Task: estimate the DFT-r2SCAN result for monoclinic KGeH₃ (space group P2₁/m).
Answer: lattice parameter a 4.787 Å, cell parameter along the b axis 5.371 Å, lattice constant c 6.955 Å, ρ 2.269 g/cc, mean nearest-neighbour distance 1.848 Å and β (conventional cell) 110.1 °

Q: What does PET-OMat-S (machine-learned potential) give for tetragonal Ti₃Mo₂Cu (space group P4/mmm)?
A: The elastic constant C11 is 200.4 GPa, the elastic constant C12 is 132.3 GPa, the elastic constant C13 is 103.8 GPa, the elastic constant C33 is 209.9 GPa and the elastic constant C44 is -0.12 GPa.

Task: estimate the BEEF-vdW result for Fe6AlGe (space group P4/mmm).
Answer: net magnetization 1.69 Bohr magnetons per atom

Task: estimate the DFT-HSE06 result for wurtzite CdSe (space group P63mc) (-0.75% uniaxial strain along [11-20]).
Answer: theoretical band gap 1.54 eV
When unstrained CdSe (hexagonal, P63mc) is measured, the band gap is 1.7 eV.

Task: estimate the TASK result for hexagonal KGeP (space group P6₃mc).
Answer: conduction-band effective mass 0.33 m_e

Q: What does DFT-r2SCAN give for D022 NbAl3 (space group I4/mmm) (-1% uniaxial strain along [100])?
A: The minimum optical phonon frequency ω_min at the Γ point (imaginary modes negative) is 175.7 cm-1.

Task: estimate the rev-vdW-DF2 result for rhombohedral Sb₂S₂Te (space group R3m).
Answer: ρ 5.410 g/cc, mean nearest-neighbour distance 2.846 Å, lattice parameter a 4.045 Å, lattice constant c 28.29 Å and shortest Sb nearest-neighbor distance 2.720 Å

Task: estimate the PBEsol0 result for monoclinic Tl₃TeBr (space group C2/m) (fixed Tl₃TeCl cell).
Answer: theoretical band gap 1.28 eV

Q: What does SevenNet-0 (machine-learned potential) give for hexagonal SrHOBr (space group P6₃mc)?
A: The modulus of rigidity (Hill average) is 13.54 GPa, the Young's modulus E in the Hill approximation is 35.54 GPa, the elastic constant C11 is 59.74 GPa, the elastic constant C12 is 24.47 GPa, the elastic constant C13 is 17.73 GPa and the elastic constant C33 is 48.36 GPa.

Q: What does rVV10 give for trigonal Mo₃S₃Se₂Te (space group P3m1) (+1.6% [11̄00] uniaxial strain) (remark: without LO-TO splitting)?
A: The ω_max(Γ) is 418 cm-1.

Q: What does DFT-PBEsol give for monoclinic Y₂Zn₃Al (space group Cm)?
A: The cell volume per atom is 19.5 Å³ per atom.

Q: What does DFT-PBEsol give for Li3LaAs2 (space group P-3m1)?
A: The enthalpy of formation is -1.03 eV atom⁻¹.

Q: What does r2SCAN+D3(BJ) give for rock-salt CaO (+1.6% [110] uniaxial strain)?
A: The theoretical minimum direct band gap is 4.517 eV.
Experimentally, unstrained CaO (NaCl structure, Fm-3m) has a smallest direct gap of 6.88 eV (2 K, at X).

Q: What does r2SCAN+SOC give for TaCrC (space group P3m1) (+0.75% biaxial strain in the (11-20) plane)?
A: The density of states N(E) averaged over approximately E_F ± 0.2 eV is 0.437 states/eV per atom and the mean Fermi speed is 3.956 10⁵ m/s.

Task: estimate the DFT-PBEsol result for rhombohedral CsNbCl₆ (space group R3̄m).
Answer: cell volume per atom 31.6 Å³ per atom

Task: estimate the DFT-r2SCAN result for hexagonal Mg₂ZnO₃ (space group P6̄m2).
Answer: κ_l,avg (300 K) 25.24 W m⁻¹ K⁻¹, lattice thermal conductivity perpendicular to the c axis at 300 K 23.38 W m⁻¹ K⁻¹, κ_L,c(300 K) 28.96 W m⁻¹ K⁻¹ and directionally averaged lattice thermal conductivity at 300 K without isotope scattering 26.11 W m⁻¹ K⁻¹

Task: estimate the DFT-HSE06 result for hexagonal KBC (space group P6₃/mmc).
Answer: ρ 2.987 g/cc, mean nearest-neighbour distance 2.046 Å, lattice parameter a 2.849 Å, lattice constant c 9.796 Å and average K-site bond length (18 nearest neighbors) 2.916 Å

Q: What does rVV10 give for trigonal W₂TiSe₄Te₂ (space group P3m1)?
A: The density of states N(E) averaged over approximately E_F ± 0.2 eV is 0.423 states/eV per atom.

Q: What does DFT-PBEsol give for 3R delafossite YCuO₂?
A: The modulus of rigidity (Hill average) is 35.09 GPa, the Young's modulus E in the Hill approximation is 96.42 GPa, the elastic constant C11 is 189.2 GPa, the elastic constant C12 is 68.43 GPa, the elastic constant C13 is 94.68 GPa and the elastic constant C33 is 288.4 GPa.

Q: What does DFT-r2SCAN give for tetragonal Sc₃CuAl₂ (space group P4/mmm)?
A: The lattice parameter a is 3.222 Å, the lattice constant c is 10.75 Å, the ρ is 3.756 g/cc and the mean nearest-neighbour distance is 2.872 Å.

Task: estimate the DFT-HSE06 result for orthorhombic ordered Mg₀.₂₅Zn₀.₇₅F₂ (space group Immm) (remark: doubtful).
Answer: hole effective mass (harmonic mean over directions) 1.789 m_e

Task: estimate the DD-RSH-CAM result for PtSiO3 (space group C2/m).
Answer: theoretical band gap 4.55 eV

Q: What does DFT-r2SCAN give for orthorhombic AuCuSb₂ (space group Amm2)?
A: The cell volume per atom is 23.2 Å³ per atom.

Task: estimate the r2SCAN+rVV10 result for orthorhombic HfTiCo₂W₂ (space group Imm2).
Answer: cell volume per atom 15.0 Å³ per atom

Task: estimate the PET-OMat-S (machine-learned potential) result for tetragonal BeAg₂SiTe₄ (space group I4̄).
Answer: K_0 45 GPa

Task: estimate the DFT-PBEsol result for orthorhombic Rb₂Ag₂HfS₄ (space group C222).
Answer: K_0 27 GPa

Task: estimate the r2SCAN+SOC result for tetragonal Sr₄Cu₂N (space group I4/mmm).
Answer: cell volume per atom 29.3 Å³ per atom

Q: What does r2SCAN+rVV10 give for tetragonal ordered Ta₀.₅Nb₀.₅Mn (space group P4/mmm)?
A: The enthalpy of formation is -0.11 eV atom⁻¹.

Task: estimate the DFT-HSE06 result for tetragonal ScVSi (space group P4/nmm).
Answer: density of states N(E) averaged over approximately E_F ± 0.4 eV 0.445 states/eV per atom, near-E_F spin polarization 27.15 % and largest single-site spin moment (m_max) 0.255 μ_B

Task: estimate the DFT-PBEsol result for trigonal Sc₂InN₃ (space group P3̄m1) (at 8 GPa) (remark: without LO-TO splitting).
Answer: ω_max(Γ) 643 cm-1

Q: What does vdW-DF3-opt2 give for hexagonal Cu₃Al (space group P6₃/mmc) (remark: doubtful: it includes the strain energy of another functional's geometry)?
A: The enthalpy of formation is -0.19 eV atom⁻¹.
As measured, Cu3Al (phase not stated) has a formation enthalpy of -16.8 kcal/mol (298 K).

Q: What does DFT-HSE06 give for RuPt2CuAl2 (space group P-4m2)?
A: The minimum optical phonon frequency ω_min at the Γ point (imaginary modes negative) is 95.87 cm-1.